Calculated properties

At the HISS level, a phosphorus vacancy near the interface of HfO$_2$ with the In-terminated (001) surface of InP (4.9 Å into the InP from interface 2, the lower cation-terminated (001) face of InP against HfO2, at a site bonded to 4 In) (remark: one site in one model; one charge is only metastable; the same calculation in HSE06 missed its lab check) shows a trap energy E$_T$ − E$_V$ for the -1/-2 transition, with respect to the InP valence band of 1.97 eV.
At the r2SCAN+rVV10 on rescaled r2SCAN geometries level, interstitial P (P$_{\mathrm{i}}$) diffusion in titanium disilicide in Cmcm (host Si pushed off its site and replaced by P in the relaxed initial state) (remark: not checked against measurements; the lowest interstitial has a host atom off its site, which may take a high barrier to reach; in the undisturbed crystal it would dissolve less, bind to vacancies more strongly and perhaps move faster; a lower path may have been missed; reaching this path from the most stable site may cost more) shows a migration barrier for 3D diffusion without ZPE correction of 1.48 eV and a 3D diffusion barrier with r2SCAN zero-point correction of 1.48 eV.
At the r2SCAN with HSE06 band edges level, a P interstitial in Al$_8$SbAs$_7$ in F$\bar{4}$3m (chemically ordered alloy) (remark: a lower state may be missing; the guest may have taken a host atom's site; a charge may not be stable; an unsure finite-size correction; may be too deep) shows a charge-state transition level (3+/1+) referenced to the VBM of 0.10 eV and a charge-state transition level (3+/1+) under the CBM of 1.56 eV.
According to HSE06-D3(BJ)//r2SCAN+rVV10 with a CCSD(T) cluster correction, the etch step (*N)3Si(NH2) + HCl(g) → (*N)3SiCl + NH3(g) (HCl replacing NH2) on Si$_3$N$_4$ (amorphous, surface NH$_2$: 4.3 nm⁻², surface NH: 4.3 nm⁻²) (surface Si with pre-reaction bonds to N of 1.72, 1.75, 1.77 and 1.77 Å, of which the 1.72 Å one breaks, lateral cell area 1.16 nm²) (remark: not checked against measurements; its edge-sharing tetrahedra may be unusually reactive; one patch of a glass that a learned potential made; one site of one small amorphous model; the surface is metastable, as it has a lower form) has an energy of reaction for infinitely separated reactants and products of -0.57 eV, a reaction energy before product desorption (relative to isolated reactants) of -0.98 eV and a desorption energy E$_{des}$ of the volatile product of 0.42 eV.